Calculated properties

formula; symmetry; theory; remark; result; measured
RhSr; I4_1/amd; r2SCAN meta-GGA; the magnetic order is undecided; "maximum on-site magnetic moment 0.28 μ_B; volume magnetization μ0M 0.05 T; magnitude of the spin polarization at the Fermi level 14 %; E(lowest non-FM order) − E(FM) 1 meV per magnetic atom"; -
LiLa2MoO6; P21/c; r2SCAN+U; -; "maximum on-site magnetic moment 0.51 μ_B; volume magnetization μ0M 0.09 T; E(lowest non-FM order) − E(FM) 1 meV per magnetic atom"; -
CrB-type CoY; Cmcm; r2SCAN+rVV10; -; "maximum on-site magnetic moment 1.47 μ_B; volume magnetization μ0M 0.00 T; magnitude of the spin polarization at the Fermi level 0.00 %; E(lowest non-FM order) − E(FM) -64 meV per magnetic atom"; CoY (amorphous): saturation moment per atom 0.3 μB (film, 4.2 K)
TaTiFeO6; Ima2; r2SCAN+U; -; "maximum on-site magnetic moment 3.87 μ_B; volume magnetization μ0M 0.00 T; E(lowest non-FM order) − E(FM) -120.5 meV per magnetic atom"; -
Li2CoN; P21/c; r2SCAN meta-GGA; the magnetic order is undecided; "maximum on-site magnetic moment 1.74 μ_B; volume magnetization μ0M 0.00 T; E(lowest non-FM order) − E(FM) -2 meV per magnetic atom"; -
Nb20GdLaLi2O32; P1; r2SCAN meta-GGA; the magnetic order is undecided; "maximum on-site magnetic moment 6.83 μ_B; volume magnetization μ0M 0.11 T; E(lowest non-FM order) − E(FM) 0.0 meV per magnetic atom"; -
SrCa2Ni3Ir3; C2; r2SCAN meta-GGA; the magnetic order is undecided; "maximum on-site magnetic moment 0.19 μ_B; volume magnetization μ0M 0.05 T; magnitude of the spin polarization at the Fermi level 6 %; E(lowest non-FM order) − E(FM) 1.4 meV per magnetic atom"; -
VMnO4; Cmcm; r2SCAN+U; -; "maximum on-site magnetic moment 3.37 μ_B; volume magnetization μ0M 0.00 T; E(lowest non-FM order) − E(FM) -41 meV per magnetic atom"; -
Co5Pa; F-43m; r2SCAN meta-GGA; -; "maximum on-site magnetic moment 1.86 μ_B; volume magnetization μ0M 0.91 T; magnitude of the spin polarization at the Fermi level 84 %"; -
Ru4Ta3O14; P42/mnm; r2SCAN meta-GGA; -; "maximum on-site magnetic moment 0.58 μ_B; volume magnetization μ0M 0.00 T; magnitude of the spin polarization at the Fermi level 0.00 %"; -
RuCa3NaO6; R-3c; r2SCAN meta-GGA; -; "maximum on-site magnetic moment 1.55 μ_B; volume magnetization μ0M 0.00 T; E(lowest non-FM order) − E(FM) -29 meV per magnetic atom"; -
Th2CeC6; C2/c; r2SCAN meta-GGA; the magnetic order is undecided; "maximum on-site magnetic moment 0.44 μ_B; volume magnetization μ0M 0.05 T; magnitude of the spin polarization at the Fermi level 25 %; E(lowest non-FM order) − E(FM) 1 meV per magnetic atom"; -
olivine MnMgGeO4; -; r2SCAN+U; -; "maximum on-site magnetic moment 4.24 μ_B; volume magnetization μ0M 0.00 T; E(lowest non-FM order) − E(FM) -15 meV per magnetic atom"; -
ZrAl23GdSi5O48; Pm; r2SCAN meta-GGA; the magnetic order is undecided; "maximum on-site magnetic moment 6.80 μ_B; volume magnetization μ0M 0.11 T; E(lowest non-FM order) − E(FM) 0.0 meV per magnetic atom"; -
Cr2CuB2; I-4m2; r2SCAN meta-GGA; -; "maximum on-site magnetic moment 1.79 μ_B; volume magnetization μ0M 0.00 T; magnitude of the spin polarization at the Fermi level 0.00 %; E(lowest non-FM order) − E(FM) -89 meV per magnetic atom"; -
WNb11Ga3MnO36; P1; r2SCAN meta-GGA; the magnetic order is undecided; maximum on-site magnetic moment 4.06 μ_B; -